r2SCAN predicts that As4 Be2 Ge1 Sn1 (I4̄) has a formation energy of -0.24 eV per atom.
AM05 predicts that Hg2 In1 Na1 S4 (Cm) has a computed smallest direct gap of 0.620 eV.
PBEsol gives Bi1 Ca2 Mg2 P2 Sb1 Sr2 (Cm) a lattice constant a of 16.63 Å, a lattice constant b of 4.425 Å, a lattice constant c of 7.654 Å, a density of 4.107 g/cm³, a mean distance to the nearest neighbour of 2.790 Å and a β of the conventional cell of 90.31 °.
PET-OMat-S (machine-learned potential) gives Ir1 Mo3 Rh4 (Cmm2) (remark: without LO-TO splitting) a highest zone-center phonon frequency of 209 cm⁻¹.
PBEsol gives PbCd4Te5 (I4/mmm) a computed band gap of 0.00 eV.
HSEsol gives Tl2CdPbS4 (I-42m) a computed smallest direct gap of 1.426 eV and a hole mass (harmonic mean over directions) of 0.523 m_e.
PBEsol+DMFT predicts that Ga3 Pd2 (P6₃/mmc) (in the Pd₂Sn₃ lattice) has a largest lasting moment of a d shell in the paramagnet of 0.007 μB, a largest instantaneous moment of a d shell of 0.718 μB and a mass enhancement of the quasiparticles of 1.009.
HSE06 gives CsCaBiBr6 (P-31c) an energy relative to the P312 order of -0.075 meV/atom.
LDA predicts that Sr2NiO2Br2 (I4/mmm) (spins ferromagnetic) (remark: doubtful: it includes the strain energy of another functional's geometry) has a formation energy of -2.47 eV per atom.
r2SCAN gives Al1 In2 P3 (C2/m) (+2.25% equibiaxial strain in (001)) a volume of 20.1 Å³ per atom.
PET-OMAD-S (machine-learned potential) gives In3Ga4BAs8 (P3m1) a bulk modulus of 62 GPa.
HSE06 gives Ag1 Ba2 O4 Y1 (P4/mmm) (pressurized to 5 GPa) a computed smallest direct gap of 3.298 eV.